Calculated properties

Q: What does PBEsol ΔSCF on r²SCAN+rVV10 geometries give for a surface Al atom (bonded to 3 O, and to N of the adsorbate; 0.4 Å above the adsorbate-free surface's top heavy atom) beside intact adsorbed SiH2(NMe2)2 on bare α-Al2O3(0001) (coverage 0.73 per nm²) (remark: its lab check passed, but had no case like this; partly dissociated, with a bond stretched by over 18%; its calibration, in a metal, may not carry over; a bond of the surface opens)?
A: The Al 2p3/2 core-level binding energy (CLBE, from the surface's pre-adsorption vacuum level, aligned to one measured peak) is 78.26 eV.

Task: estimate the PBEsol ΔSCF on r²SCAN+rVV10 geometries result for a surface Al atom (bonded to 3 N, and to F of the adsorbate; 1.8 Å below the adsorbate-free surface's top heavy atom) beside intact adsorbed HF on AlN(0001), with three F for every four top Al atoms (coverage 1.00 per nm²) (remark: its lab check passed, but had no case like this; the slab has an unscreened polarization field; partly dissociated, with a bond stretched by over 18%; the slab's own field lowers the top's lines by roughly 0.55 eV against the substrate's; its calibration, in a metal, may not carry over; a bond of the surface opens).
Answer: Al 2p3/2 core-level binding energy (CLBE, from the surface's pre-adsorption vacuum level, aligned to one measured peak) 80.27 eV

Q: What does r²SCAN ΔSCF on r²SCAN+rVV10 geometries give for a surface Al atom (bonded to 7 Al, and to N of the adsorbate; level with the adsorbate-free surface's top heavy atom) beside the adsorbed product of the step N2H4 → NHNH2* + H* (N2H4 dissociates at a bond to H) on bare Al(111) surface (surface coverage 0.91 nm⁻²) (remark: its lab check passed, but had no case like this; the product may have lower forms)?
A: The E<sub>B</sub>(Al 2p3/2) (E<sub>F</sub> = 0, calibrated to one experimental line) is 72.92 eV, the ΔE<sub>B</sub>(Al 2p3/2) relative to the substrate line is 0.27 eV, the Al 2p3/2 BE shift from the substrate line (initial-state part only) is 0.24 eV and the final-state component of the Al 2p3/2 CLS (referenced to the substrate line) is 0.03 eV.

Task: estimate the RPBE ΔSCF on r²SCAN+rVV10 geometries result for an Al atom (in C2H6Al; bonded to 2 C, and to 2 O of the surface) of the adsorbed product of the step AlMe3 → AlMe2* + Me* on W(110) surface with a 1/2 ML (2×1) oxygen overlayer in threefold sites (surface coverage 0.88 nm⁻²) (remark: its lab check passed, but had no case like this; its calibration, in a metal, may not carry over; the product may have lower forms).
Answer: E<sub>B</sub>(Al 2p3/2) (E<sub>F</sub> = 0, calibrated to one experimental line) 73.40 eV